First-principles data

PtTeSe (space group R3m); r²SCAN+rVV10; theoretical bandgap: 0.00 eV
HfGeO4 (space group I41/a); DFT-HSE06; theoretical bandgap: 6.25 eV